## cubic nickel silicide (Ni3Si) in Pm-3m, No. 221
PBEsol results
enthalpy of formation: -0.5 eV/atom
expt.: formation enthalpy = -35.5 kcal/mol (298 K)